Compound & System & Theory & Remark & Transition level above valence band of β-Ga2O3 (+6/+3) [eV] & Transition level above valence band of β-Ga2O3 (+3/0) [eV] \\
\hline
V_O–NH complex near the a-Al$_{2}$O$_{3}$/β-Ga$_{2}$O$_{3}$($\bar{2}$01) interface & at a depth of 1.1 Å in amorphous Al$_{2}$O$_{3}$ from interface 1 & TASK & one site in one model; one charge is only metastable; the glass itself may hold the carrier; the passivant doesn't stay bonded at the defect; includes a wider rearrangement of the stack; the same calculation in HSE06 missed its lab check & -0.24 & 0.45 \\